First-principles data

According to r2SCAN, Hf0.5Zr0.5O2 (polar orthorhombic, No. 29) doped with Sc on 6.25% of cation sites and H on 3.12% of anion sites (no applied stress, one quasirandom Hf15Zr15Sc2O62H2 supercell, single-domain homogeneous reversal, Pbcm-mediated, O crossing from one side of the cation planes to the other) (remark: the same calculation in r2SCAN+rVV10 missed its lab check; real films switch at far lower fields) has an intrinsic coercive field from the path's steepest slope (forward) of 15.7 MV/cm and an intrinsic coercive field from the path's steepest slope (backward) of 15.6 MV/cm.
At the PBEsol level, wurtzite AlN co-doped with Zn (16.7% of cation sites) and Zr (16.7% of cation sites) ((0001) film, 0% biaxial strain, Al32Zn8Zr8N48 SQS cell, homogeneous polarization switching via the h-BN-like structure) (remark: the same calculation in r2SCAN+rVV10 missed its lab check; real films switch at far lower fields) shows an intrinsic coercive field from the path's steepest slope (forward) of 24.6 MV/cm and an intrinsic coercive field from the path's steepest slope (backward) of 24.4 MV/cm.
According to PBEsol, Hf0.5Zr0.5O2 (Pca2₁) ((101) film, 0% biaxial strain, Hf16Zr16O64 SQS cell, homogeneous polarization switching via Pbcm with O crossing the cation planes) (remark: the same calculation in r2SCAN+rVV10 missed its lab check; real films switch at far lower fields) has an intrinsic coercive field from the path's steepest slope (forward) of 16.5 MV/cm and an intrinsic coercive field from the path's steepest slope (backward) of 16.5 MV/cm.